{"formula": "orthorhombic InGa₂AsSb₂", "sg": "Imm2", "case": "(100) facet, 8.6 Å film", "xc": "r2SCAN+D4", "electron affinity (EA) [eV]": 3.87}
{"formula": "rhombohedral CdHg₃ZnTe₅", "sg": "R3m", "case": "(11-20) facet, 6.8 Å film", "xc": "DFT-PBEsol", "surface energy [J/m^2]": 0.22}
{"formula": "hexagonal MgLaSn", "sg": "P6₃/mmc", "case": "In-on-Mg substitution, 1 in 12", "xc": "DFT-PBEsol", "substitution energy E_sub [eV]": 0.03}
{"formula": "trigonal Cr₂NbMoN₄", "sg": "P3m1", "xc": "DFT-r2SCAN", "formation energy from the elements [eV per atom]": -0.62}
{"formula": "triclinic Bi₃Sb₃S₂Te₇", "sg": "P1", "case": "2D sheet, 1 layer", "xc": "mTASK", "remark": "doubtful", "ionization potential [eV]": 5.16}
{"formula": "tetragonal Sc₂ZrIn", "sg": "I4/mmm", "xc": "DFT-r2SCAN", "lattice parameter a [Å]": 4.411, "length of lattice vector c [Å]": 9.346, "theoretical density [g cm⁻³]": 5.404, "mean nearest-neighbor separation [Å]": 3.119, "shortest interatomic contact [Å]": 3.119}
{"formula": "Ni4AuS8", "sg": "F-43m", "case": "In substituting for Au, 1 in 4", "xc": "DFT-PBEsol", "substitution energy E_sub [eV]": -0.43}
{"formula": "orthorhombic Sr₃Rh₈B₆", "sg": "Fmmm", "case": "neutral Rh vacancy (site 3 of 3), 34-atom cell, from the pure elements", "xc": "DFT-PBEsol", "E_f [eV]": 2.90}
{"formula": "monoclinic Y₂Pt₃PdCd₂", "sg": "Cm", "xc": "PET-MAD-S 1.6 (machine-learned potential)", "volume per atom [Å³ per atom]": 20.0}
{"formula": "monoclinic GeSi₄C₂", "sg": "Cm", "case": "neutral Si vacancy (site 7 of 8), 42-atom cell, from the pure elements", "xc": "OFR2", "remark": "doubtful: it includes the strain energy of another functional's geometry", "E_f [eV]": 2.01}
{"formula": "LiLa2O3H", "sg": "Immm", "case": "(010) surface, 7.5 Å film", "xc": "DFT-HSE06", "slab thickness between the outermost nuclei [Å]": 6.321, "shortest interatomic contact [Å]": 1.780}
{"formula": "monoclinic IrCo₃Te₈", "sg": "C2/m", "xc": "r2SCAN+rVV10", "formation energy from the elements [eV per atom]": -0.20}
{"formula": "orthorhombic Fe₆Co₅NiPt₂", "sg": "Amm2", "xc": "EV93", "calculated band-gap energy [eV]": 0.00}
{"formula": "monoclinic Ir₂AuZn₃", "sg": "C2/m", "xc": "DFT-r2SCAN", "lattice parameter a [Å]": 4.219, "unit-cell edge length b [Å]": 12.73, "length of lattice vector c [Å]": 3.145}
{"formula": "Cu2HgSnS4", "sg": "I-42m", "case": "As substituting for Hg, 1 in 4", "xc": "r2SCAN+rVV10", "calculated HOMO-LUMO energy gap ΔEHL [eV]": 0.000}
{"formula": "trigonal Hf₃ZrAl₂", "sg": "P-3m1", "xc": "PET-OMAD-S (machine-learned potential)", "formation energy from the elements [eV per atom]": -0.31}
{"formula": "rhombohedral TiCuAl₅", "sg": "R3m", "case": "Ge-on-Al substitution (site 4 of 5), 1 in 20", "xc": "DFT-HSE06", "D(E) averaged from about 0.4 eV below to about 0.4 eV above EF [states/eV per atom]": 0.472}
{"formula": "orthorhombic Cd₂HgSe₃", "sg": "Imm2", "case": "Li-on-Hg substitution, 1 in 5", "xc": "DFT-HSE06", "calculated largest Eg near the Fermi energy [eV]": 1.191, "calculated HOMO-LUMO energy gap ΔEHL [eV]": 0.000}
{"formula": "tetragonal BaIr₂BAs", "sg": "I4mm", "xc": "MS-PBEl", "D(E) averaged from about 0.2 eV below to about 0.2 eV above EF [states/eV per atom]": 0.284}
{"formula": "tetragonal Fe₂CoPd₃", "sg": "P4/mmm", "case": "(110) facet, 3.7 Å film", "xc": "HSE12s", "D(E) averaged from about 0.2 eV below to about 0.2 eV above EF [states/eV per atom]": 0.360, "spin polarisation of the electronic states near the Fermi level [%]": -11.15, "largest local magnetic moment (spin contribution) [μB]": 3.647}
{"formula": "tetragonal Ag₃In", "sg": "I4/mmm", "case": "(100) facet, 6.2 Å film", "xc": "DFT-PBEsol", "mean nearest-neighbor separation [Å]": 2.872, "slab thickness between the outermost nuclei [Å]": 4.445, "shortest interatomic contact [Å]": 2.844}
{"formula": "LiBa2RuO6", "sg": "Fm-3m", "case": "Sr substituting for Ba, 1 in 8", "xc": "PET-OMat-S (machine-learned potential)", "substitution energy E_sub [eV]": 0.04}
{"formula": "yttrium(III) bromide (YBr₃)", "case": "neutral Br-on-Y antisite defect in a sheet, 32-atom cell, Br-rich", "xc": "DFT-r2SCAN", "E_f [eV]": 1.86}
{"formula": "trigonal Ba₃CaRu₂O₉", "sg": "P-3m1", "case": "Hf-on-Ba substitution (site 1 of 2), 1 in 6", "xc": "LAK", "remark": "doubtful: the average over energy may be far from the value at the Fermi level itself, and can even change the other way", "D(E) averaged from about 0.4 eV below to about 0.4 eV above EF [states/eV per atom]": 0.633}
{"formula": "Cs3AgF4", "sg": "Immm", "case": "(100) surface, 6.0 Å film", "xc": "HISS", "calculated Eg (direct) [eV]": 3.325}
{"formula": "tetragonal ScAsTe", "sg": "P4/nmm", "case": "neutral As-on-Sc antisite defect, 24-atom cell", "xc": "optB88-vdW", "remark": "doubtful", "D(E) averaged from about 0.4 eV below to about 0.4 eV above EF [states/eV per atom]": 0.303}
{"formula": "trigonal SrAg₂Te₂", "sg": "P-3m1", "case": "(11-20) facet, 6.9 Å film", "xc": "SevenNet-l3i5 (machine-learned potential)", "surface energy [J/m^2]": 0.33}
{"formula": "orthorhombic PdAu₃", "sg": "Pmm2", "xc": "DFT-r2SCAN", "D(E) averaged from about 0.4 eV below to about 0.4 eV above EF [states/eV per atom]": 0.340}
{"formula": "tetragonal Zr₃Pd₂Al", "sg": "P4/mmm", "xc": "DFT-PBEsol", "volume per atom [Å³ per atom]": 18.0}
{"formula": "monoclinic InGa₅AlSb₇", "sg": "Cm", "case": "neutral Sb vacancy (site 7 of 7), 42-atom cell", "xc": "DFT-PBEsol", "mean outward NN displacement Δr around the defect [Å]": -0.495, "displacement d_max of the most displaced host atom [Å]": 0.805}
{"formula": "CsLi2YBr6", "sg": "P1", "case": "Zn substituting for Li (site 2 of 2), 1 in 6", "xc": "DFT-HSE06", "substitution energy E_sub [eV]": 3.24}
{"formula": "monoclinic RhSeSO₈", "sg": "Cm", "xc": "r2SCAN-L", "magnetic moment per atom [Bohr magnetons per atom]": 0.09}